First-principles data

We ran r²SCAN on r²SCAN+rVV10 geometries on an O atom (in C12H29HfO4; bonded to C and Hf; one of 3 alike) of reacted Hf(OiPr)4 (turned into C12H29HfO4 (with H from the slab, on O)) on α-cristobalite SiO$_{2}$(101) surface with 4.9 single silanol groups per nm² (coverage 0.61 × 10¹⁴ cm⁻²) (remark: other products may be lower) and found that its O Bader charge (ground state) is -1.21 e, its Bader charge of O with the core hole (hole charge included) is -0.70 e, its adsorbate Bader electron gain in the core-hole state (overstates charge transfer) is 0.11 and its initial-state ΔBE(O 1s) range across like atoms (max − min) is 0.26 eV.
When an O atom (bonded to Mo; accepting an H bond from O) of intact adsorbed MoO2Cl2 on amorphous HfO2 with 6.7 OH per nm² (coverage 0.84 per nm²) is calculated with r²SCAN on r²SCAN+rVV10 geometries (remark: one small patch, and a learned potential made the glass; less sure, as electrons probably drifted into a level that the hole pulls down), the Bader charge of O with the core hole (hole charge included) is -0.55 e and the adsorbate Bader electron gain in the core-hole state (overstates charge transfer) is 0.32.
When C on O's site next to interstitial Ga in beta-Ga2O3 [C2/m] (charge +1, on the Ga site with 4 O at 1.84 to 1.87 Å and the O site with 3 Ga at 1.84 to 1.94 Å) is calculated with DFT-r2SCAN, the Bader effective charge of an individual O atom at a distance of 5.1 Å from the defect center is -1.29 e.
We ran DFT-r2SCAN on a vacancy on the O sublattice next to a N-on-O substitution in tetragonal GeO$_{2}$ (charge -1, atom: O with 3 Ge at 1.83 to 1.91 Å, 2.5 Å from the defect) and found that its net Bader charge on O in the ground state is -1.28 e and its O Bader charge variation ΔQ with respect to the perfect lattice is 0.01 e.
We ran DFT-r2SCAN on a Ge-on-Zr substitution next to a C-on-O substitution in monoclinic ZrO$_{2}$ (charge +2, on the O site with 3 Zr at 2.05 to 2.16 Å, atom: O with 1 C at 1.28 Å and 2 Zr at 2.21 to 2.46 Å, 1.3 Å from the defect) and found that its net Bader charge on O in the ground state is -1.29 e and its O Bader charge variation ΔQ with respect to the perfect lattice is 0.01 e.
When a surface O atom (bonded to 6 La; 2.0 Å below the adsorbate-free surface's top heavy atom) beside the adsorbed product of the step MoO2Cl2 → MoO2Cl* + Cl* on bare hexagonal La2O3(0001) (coverage 0.83 per nm²) is calculated with r²SCAN on r²SCAN+rVV10 geometries (remark: the product may have lower forms; a little less sure, as it converged slowly), the Bader charge of O with the core hole (hole charge included) is -0.87 e.
We ran r²SCAN on r²SCAN+rVV10 geometries on an O atom (bonded to H and S) of intact adsorbed MeSO3H on bare Cu(111) (coverage 1.14 per nm²) and found that its O Bader charge (ground state) is -1.31 e, its Bader charge of O with the core hole (hole charge included) is -0.85 e and its adsorbate Bader electron gain in the core-hole state (overstates charge transfer) is 0.49.
We ran r²SCAN on r²SCAN+rVV10 geometries on a surface O atom (bonded to H, and to O of the adsorbate; accepting an H bond from O; 0.2 Å above the adsorbate-free surface's top heavy atom) beside reacted atomic O (turned into HO2 (with OH from the slab, on Al)) on non-crystalline Al$_{2}$O$_{3}$ carrying 7.2 OH per nm² of surface (coverage 0.90 × 10¹⁴ cm⁻²) (remark: one small patch, and a learned potential made the glass; the surface is metastable, as it has a lower form; other products may be lower) and found that its O Bader charge (ground state) is -0.69 e.
We ran r²SCAN on r²SCAN+rVV10 geometries on a surface O atom (bonded to Ga and In, and to Mo of the adsorbate; 2.0 Å below the adsorbate-free surface's top heavy atom) beside intact adsorbed MoO2Cl2 on non-crystalline InGaZnO$_{4}$ carrying 6.9 OH per nm² of surface (coverage 0.86 × 10¹⁴ cm⁻²) (remark: one small patch, and a learned potential made the glass; the surface is metastable, as it has a lower form; partly dissociated, with a bond stretched by over 18%; at best metastable, as a reacted form is lower; a bond of the surface opens) and found that its O Bader charge (ground state) is -1.15 e and its Bader charge of O with the core hole (hole charge included) is -0.75 e.
When a surface O atom (bonded to 4 Mg, and to Zr of the adsorbate; 0.4 Å above the adsorbate-free surface's top heavy atom) beside intact adsorbed Zr(NEtMe)4 on pristine MgO (100) facet (coverage 0.71 × 10¹⁴ cm⁻²) is calculated with r²SCAN on r²SCAN+rVV10 geometries, the O Bader charge (ground state) is -1.62 e and the Bader charge of O with the core hole (hole charge included) is -0.95 e.
We ran r²SCAN on r²SCAN+rVV10 geometries on an O atom (bonded to C; 4.1 Å above the adsorbate-free surface's top heavy atom) of intact adsorbed Mo(CO)6 on clean Si(100)-p(2×2) with buckled dimers (coverage 0.85 × 10¹⁴ cm⁻²) (remark: at best metastable, as a reacted form is lower) and found that its O Bader charge (ground state) is -1.13 e.
We ran r²SCAN on r²SCAN+rVV10 geometries on an O atom (bonded to C, and to Mo of the surface) of intact adsorbed Mo(CO)6 on bare Mo(110) (coverage 0.89 per nm²) (remark: partly dissociated, with a bond stretched by over 18%) and found that its O Bader charge (ground state) is -1.19 e, its Bader charge of O with the core hole (hole charge included) is -0.78 e and its adsorbate Bader electron gain in the core-hole state (overstates charge transfer) is 0.87.
We ran DFT-r2SCAN on interstitial H next to an Ag-on-Zn substitution in wurtzite ZnO (charge 0, atom: O with 3 Zn at 1.92 to 1.95 Å and 1 Ag at 2.20 Å, 2.2 Å from the defect) and found that its net Bader charge on O in the ground state is -1.23 e and its O Bader charge variation ΔQ with respect to the perfect lattice is 0.04 e.
We ran r²SCAN on r²SCAN+rVV10 geometries on an O atom (bonded to H and C) of gaseous 1-dimethylamino-2-propanol (Hdmap) (isolated molecule) and found that its O Bader charge (ground state) is -1.19 e and its Bader charge of O with the core hole (hole charge included) is -0.71 e.
When a surface O atom (bonded to 2 Ti, and to Ti of the adsorbate; 1.0 Å below the adsorbate-free surface's top heavy atom) beside the adsorbed product of the step O-TiCl3* + H2O → O-TiCl2(OH)* + HCl (earlier: TiCl4 binds at O-H and loses Cl as HCl) on OH-terminated anatase TiO$_{2}$(001) (4.7 terminal OH nm⁻²) (coverage 0.78 × 10¹⁴ cm⁻²) is calculated with r²SCAN on r²SCAN+rVV10 geometries (remark: the real surface's full reconstruction is left out; the product may have lower forms), the O Bader charge (ground state) is -1.14 e and the Bader charge of O with the core hole (hole charge included) is -0.74 e.